formula	space group	theory	result
Zn$_{5}$Ba$_{2}$Si$_{3}$	P4mm	DFT (r2SCAN)	orbital-resolved DOS at E$_{F}$ for Ba 5d (eV⁻¹ per Ba atom) 0.33; orbital-resolved DOS at E$_{F}$ for Zn 3d (eV⁻¹ per Zn atom) 0.010; orbital-resolved DOS at E$_{F}$ for Si 3p (eV⁻¹ per Si atom) 0.34
TiNbGaAl	Pmmm	DFT (r2SCAN)	orbital-resolved DOS at E$_{F}$ for Ti 3d (eV⁻¹ per Ti atom) 0.96; orbital-resolved DOS at E$_{F}$ for Nb 4d (eV⁻¹ per Nb atom) 0.70; orbital-resolved DOS at E$_{F}$ for Ga 4s (eV⁻¹ per Ga atom) 0.011; orbital-resolved DOS at E$_{F}$ for Ga 4p (eV⁻¹ per Ga atom) 0.15; orbital-resolved DOS at E$_{F}$ for Al 3p (eV⁻¹ per Al atom) 0.15
Ti$_{4}$ZrS$_{8}$	R$\bar{3}$m	DFT (r2SCAN)	orbital-resolved DOS at E$_{F}$ for Zr 4d (eV⁻¹ per Zr atom) 0.53; orbital-resolved DOS at E$_{F}$ for Ti 3d (eV⁻¹ per Ti atom) 1.31; orbital-resolved DOS at E$_{F}$ for S 3p (eV⁻¹ per S atom) 0.10
Mo5N6	P63/mcm	DFT (r2SCAN)	orbital-resolved DOS at E$_{F}$ for Mo 4d (eV⁻¹ per Mo atom) 0.14; orbital-resolved DOS at E$_{F}$ for N 2p (eV⁻¹ per N atom) 0.028
Al$_{3}$Mn$_{4}$W	P4/mmm	DFT (r2SCAN)	orbital-resolved DOS at E$_{F}$ for W 5d (eV⁻¹ per W atom) 0.052; orbital-resolved DOS at E$_{F}$ for Mn 3d (eV⁻¹ per Mn atom) 0.47; orbital-resolved DOS at E$_{F}$ for Al 3p (eV⁻¹ per Al atom) 0.10
Pt$_{14}$PdV	P4/mmm	DFT (r2SCAN)	orbital-resolved DOS at E$_{F}$ for V 3d (eV⁻¹ per V atom) 1.24; orbital-resolved DOS at E$_{F}$ for Pd 4d (eV⁻¹ per Pd atom) 1.26; orbital-resolved DOS at E$_{F}$ for Pt 5d (eV⁻¹ per Pt atom) 1.32
Nd2AuP3	Pnma	DFT (r2SCAN)	orbital-resolved DOS at E$_{F}$ for Nd 5d (eV⁻¹ per Nd atom) 0.089; orbital-resolved DOS at E$_{F}$ for Au 5d (eV⁻¹ per Au atom) 0.039; orbital-resolved DOS at E$_{F}$ for P 3p (eV⁻¹ per P atom) 0.090
Mg$_{6}$CaSr$_{5}$	Immm	DFT (r2SCAN)	orbital-resolved DOS at E$_{F}$ for Sr 4d (eV⁻¹ per Sr atom) 1.06; orbital-resolved DOS at E$_{F}$ for Ca 3d (eV⁻¹ per Ca atom) 0.74
Ga$_{2}$IrNi$_{3}$	P2/m	DFT (r2SCAN)	orbital-resolved DOS at E$_{F}$ for Ni 3d (eV⁻¹ per Ni atom) 0.74; orbital-resolved DOS at E$_{F}$ for Ir 5d (eV⁻¹ per Ir atom) 0.96; orbital-resolved DOS at E$_{F}$ for Ga 4s (eV⁻¹ per Ga atom) 0.056; orbital-resolved DOS at E$_{F}$ for Ga 4p (eV⁻¹ per Ga atom) 0.20
TaIrAl2	P4/mmm	DFT (r2SCAN)	orbital-resolved DOS at E$_{F}$ for Ta 5d (eV⁻¹ per Ta atom) 0.50; orbital-resolved DOS at E$_{F}$ for Ir 5d (eV⁻¹ per Ir atom) 0.14; orbital-resolved DOS at E$_{F}$ for Al 3p (eV⁻¹ per Al atom) 0.084
Ba2CaFeO6	Fm-3m	r²SCAN+U	orbital-resolved DOS at E$_{F}$ for Ba 5d (eV⁻¹ per Ba atom) 0.053; orbital-resolved DOS at E$_{F}$ for Ca 3d (eV⁻¹ per Ca atom) 0.018; orbital-resolved DOS at E$_{F}$ for Fe 3d (eV⁻¹ per Fe atom) 0.016; orbital-resolved DOS at E$_{F}$ for O 2p (eV⁻¹ per O atom) 0.70
Ga$_{4}$Cu$_{2}$Ti$_{3}$	C2/m	DFT (r2SCAN)	orbital-resolved DOS at E$_{F}$ for Ti 3d (eV⁻¹ per Ti atom) 1.02; orbital-resolved DOS at E$_{F}$ for Cu 3d (eV⁻¹ per Cu atom) 0.12; orbital-resolved DOS at E$_{F}$ for Ga 4s (eV⁻¹ per Ga atom) 0.008; orbital-resolved DOS at E$_{F}$ for Ga 4p (eV⁻¹ per Ga atom) 0.15
Zn$_{3}$AgMg$_{2}$	Fmmm	DFT (r2SCAN)	orbital-resolved DOS at E$_{F}$ for Ag 4d (eV⁻¹ per Ag atom) 0.025; orbital-resolved DOS at E$_{F}$ for Zn 3d (eV⁻¹ per Zn atom) 0.004
Au$_{5}$Y	F$\bar{4}$3m	DFT (r2SCAN)	orbital-resolved DOS at E$_{F}$ for Y 4d (eV⁻¹ per Y atom) 1.05; orbital-resolved DOS at E$_{F}$ for Au 5d (eV⁻¹ per Au atom) 0.12
Zr3Ir2PtAl3	P-62m	DFT (r2SCAN)	orbital-resolved DOS at E$_{F}$ for Zr 4d (eV⁻¹ per Zr atom) 0.49; orbital-resolved DOS at E$_{F}$ for Ir 5d (eV⁻¹ per Ir atom) 0.37; orbital-resolved DOS at E$_{F}$ for Pt 5d (eV⁻¹ per Pt atom) 0.14; orbital-resolved DOS at E$_{F}$ for Al 3p (eV⁻¹ per Al atom) 0.31
Zn$_{3}$Au$_{4}$Sc$_{2}$	C2/m	DFT (r2SCAN)	orbital-resolved DOS at E$_{F}$ for Sc 3d (eV⁻¹ per Sc atom) 0.96; orbital-resolved DOS at E$_{F}$ for Au 5d (eV⁻¹ per Au atom) 0.077; orbital-resolved DOS at E$_{F}$ for Zn 3d (eV⁻¹ per Zn atom) 0.006
AlZn$_{2}$Pd$_{4}$La	R$\bar{3}$m	DFT (r2SCAN)	orbital-resolved DOS at E$_{F}$ for La 5d (eV⁻¹ per La atom) 0.85; orbital-resolved DOS at E$_{F}$ for La 4f (eV⁻¹ per La atom) 0.098; orbital-resolved DOS at E$_{F}$ for Pd 4d (eV⁻¹ per Pd atom) 0.15; orbital-resolved DOS at E$_{F}$ for Zn 3d (eV⁻¹ per Zn atom) 0.011; orbital-resolved DOS at E$_{F}$ for Al 3p (eV⁻¹ per Al atom) 0.42
Cu3Ga	P63/mmc	DFT (r2SCAN)	orbital-resolved DOS at E$_{F}$ for Cu 3d (eV⁻¹ per Cu atom) 0.11; orbital-resolved DOS at E$_{F}$ for Ga 4s (eV⁻¹ per Ga atom) 0.090; orbital-resolved DOS at E$_{F}$ for Ga 4p (eV⁻¹ per Ga atom) 0.48
Zn$_{4}$Mg$_{2}$Ba$_{3}$	C2/m	DFT (r2SCAN)	orbital-resolved DOS at E$_{F}$ for Ba 5d (eV⁻¹ per Ba atom) 1.04; orbital-resolved DOS at E$_{F}$ for Zn 3d (eV⁻¹ per Zn atom) 0.004
Sn$_{4}$Au$_{4}$Sr$_{3}$	Immm	DFT (r2SCAN)	orbital-resolved DOS at E$_{F}$ for Sr 4d (eV⁻¹ per Sr atom) 0.32; orbital-resolved DOS at E$_{F}$ for Au 5d (eV⁻¹ per Au atom) 0.091; orbital-resolved DOS at E$_{F}$ for Sn 5s (eV⁻¹ per Sn atom) 0.057; orbital-resolved DOS at E$_{F}$ for Sn 5p (eV⁻¹ per Sn atom) 0.55
Pd$_{3}$CrTi$_{4}$	P4/mmm	DFT (r2SCAN)	orbital-resolved DOS at E$_{F}$ for Ti 3d (eV⁻¹ per Ti atom) 0.86; orbital-resolved DOS at E$_{F}$ for Cr 3d (eV⁻¹ per Cr atom) 0.33; orbital-resolved DOS at E$_{F}$ for Pd 4d (eV⁻¹ per Pd atom) 0.28
Y5Co2Ir	I4/mcm	DFT (r2SCAN)	orbital-resolved DOS at E$_{F}$ for Y 4d (eV⁻¹ per Y atom) 0.71; orbital-resolved DOS at E$_{F}$ for Co 3d (eV⁻¹ per Co atom) 0.60; orbital-resolved DOS at E$_{F}$ for Ir 5d (eV⁻¹ per Ir atom) 0.17
Zn$_{9}$Pd$_{3}$La	C2/m	DFT (r2SCAN)	orbital-resolved DOS at E$_{F}$ for La 5d (eV⁻¹ per La atom) 1.64; orbital-resolved DOS at E$_{F}$ for La 4f (eV⁻¹ per La atom) 0.087; orbital-resolved DOS at E$_{F}$ for Pd 4d (eV⁻¹ per Pd atom) 0.22; orbital-resolved DOS at E$_{F}$ for Zn 3d (eV⁻¹ per Zn atom) 0.010
HfAg$_{3}$Te$_{4}$	P$\bar{4}$3m	r²SCAN+rVV10	orbital-resolved DOS at E$_{F}$ for Ag 4d (eV⁻¹ per Ag atom) 0.41; orbital-resolved DOS at E$_{F}$ for Hf 5d (eV⁻¹ per Hf atom) 0.76; orbital-resolved DOS at E$_{F}$ for Te 5s (eV⁻¹ per Te atom) 0.005; orbital-resolved DOS at E$_{F}$ for Te 5p (eV⁻¹ per Te atom) 1.35